Computed values

vdW-DF-cx predicts that Ga substituting for Ru in NbRu2Al in Fm-3m (1 in 16) has a density of states within about 0.4 eV of the Fermi level of 0.365 states/eV per atom.

OFR2 predicts that delafossite silver indium oxide in R-3m has an electron effective mass of 0.29 electron masses.

optB88-vdW gives the (110) surface of ZrAuIn intermetallic in F-43m (6.8 Å thin film) a computed band gap of 0.00 eV.

r2SCAN+SOC predicts that Pd4CuSn intermetallic in C2/m has a density of states within about 0.2 eV of the Fermi level of 0.393 states/eV per atom.

Experiment gives bulk Au2Al (phase not stated) a band gap of 0 eV (metallic, no gap). DFT (PBEsol) gives the (001) surface of Au2Al intermetallic in I41/amd (17.1 Å thin film) a computed band gap of 0.00 eV.

r2SCAN+SOC gives the (110) surface of Ta3Nb4 in I4/mmm (4.6 Å film) (remark: doubtful) a density of states within about 0.2 eV of the Fermi level of 1.331 states/eV per atom.

DFT (r2SCAN) predicts that the (101) surface of FeRh5Ga4 intermetallic in P4/mmm (11.7 Å thin film) has a work function of 4.14 eV.

DFT (PBEsol) gives the (110) surface of Fe2PtAu intermetallic in P4/mmm (7.6 Å thin film) a magnetic moment of 1.59 μB per atom.

rVV10 gives As substituting for S (site 5 of 6) in HfZrPtS6 in P3m1 (1 in 24) a computed gap between filled and empty levels of 0.000 eV.

WC predicts that Sn substituting for P (Sn_P) (site 2 of 2) in Al3P2As in P21 (1/16 substitution) has a computed widest gap near the Fermi level of 1.125 eV and a computed gap between filled and empty levels of 0.000 eV.

hybrid DFT (HSE06) predicts that neutral antisite Rh on the Pt sublattice (Rh_Pt) in MoRh4Pt4 intermetallic in I4/mmm (27-site supercell) has a density of states within about 0.4 eV of the Fermi level of 0.710 states/eV per atom.

r2SCAN+D3(BJ) predicts that a sheet of Sb4STe5 in C2/m (2 layers) has an ionization energy of 4.86 eV.

DFT (r2SCAN) gives the nickel copper oxide NiCu2O4 in Fddd a density of states within about 0.4 eV of the Fermi level of 0.312 states/eV per atom, a spin polarisation near the Fermi level of -67.16 % and a largest spin moment on one atom of 1.752 μB.

DFT (r2SCAN) gives Zn substituting for In (Zn_In) in InAsS4 in I-4 (1/5 substitution) a substitution energy of 1.35 eV.

hybrid DFT (HSE06) predicts that a neutral Ni-site vacancy (V_Ni) (11-fold site) in Sc2Ni3Sn2 intermetallic in R3m (28-site supercell) has a density of states within about 0.4 eV of the Fermi level of 0.483 states/eV per atom.

N12 predicts that the (101) surface of MoRh5Ga4 intermetallic in P4/mmm (11.3 Å thin film) (remark: doubtful: it includes the strain energy of another functional's geometry) has a surface energy of 2.25 J/m².

r2SCAN+SOC predicts that the (010) surface of lithium uranium bromide Li2UBr6 in C2/m (11.7 Å thin film) (remark: doubtful: it includes the strain energy of another functional's geometry) has a surface energy of 0.07 J/m².

DFT (LDA) predicts that Mn2NiAl3 intermetallic in P4/mmm has a density of states within about 0.2 eV of the Fermi level of 0.569 states/eV per atom, a spin polarisation near the Fermi level of -22.51 % and a largest spin moment on one atom of 2.253 μB.

optB88-vdW predicts that a neutral Ta-site vacancy (V_Ta) in scandium hafnium tantalum oxide ScHfTaO6 in P42nm (36-site supercell) has a net spin moment of the cell of 5 μB and a largest spin moment on one atom of 1.072 μB.

OFR2 gives a neutral Mn-site vacancy (V_Mn) in francium manganese chloride Fr2MnCl4 in I4/mmm (28-site supercell) a net spin moment of the cell of 3.001 μB and a largest spin moment on one atom of 4.420 μB.

DFT (PBEsol) gives the (100) surface of beryllium zinc oxide Be3ZnO4 in I-42m (4.0 Å thin film) an electron affinity of 6.57 eV.

DFT (PBEsol) gives LuNiIn2 intermetallic in Cmcm a transverse speed of sound in a polycrystal of 2.124 km/s and an elastic Debye temperature of 262.7 K.

DFT (r2SCAN) gives the (10-10) surface of Sc3PtGa2Al3 in P-62m (11.5 Å film) a mean distance to the nearest neighbour of 2.658 Å, a distance between the film's outermost nuclei of 10.37 Å and a shortest distance between two atoms of 2.572 Å.

DFT (r2SCAN) predicts that C substituting for B (C_B) (site 1 of 3) in niobium tungsten molybdenum boride NbW2MoB4 in Amm2 (1/12 substitution) has a density of states within about 0.4 eV of the Fermi level of 0.369 states/eV per atom.